First-principles data

formula, case, functional, computed band gap E_g [eV]
CaPd2As2, "(100) surface slab, film thickness ~9 Å, plane indexed on the ordered lattice, Ge replacing the outermost As atoms", DFT-LDA, 0.00